First-principles data

monoclinic ordered W₀.₆Mo₀.₄N (Cm, monoclinic), Bᵢ⁰, 30-atom cell / r²SCAN / largest shift of a host atom: 0.799 Å
beta-Si₃N₄ (P6₃/m, hexagonal), Hᵢ⁰, 28-atom cell / GGA-PBEsol / largest shift of a host atom: 0.249 Å
tetragonal ordered In₀.₅Al₀.₅N (I4̄2d, tetragonal), Alᵢ⁰, 32-atom cell / GGA-PBEsol / largest shift of a host atom: 0.459 Å
rhombohedral CoAgSi₄ (R3̄m, rhombohedral), Agᵢ⁰, 24-atom cell / GGA-PBEsol / largest shift of a host atom: 1.224 Å